InAlPAs (Pmm2) / HSE06@PBE / theoretical band gap Eg: 1.57 eV
InAl3O6 (R3), -1% (0001) biaxial strain / DFT-PBEsol / theoretical band gap Eg: 3.76 eV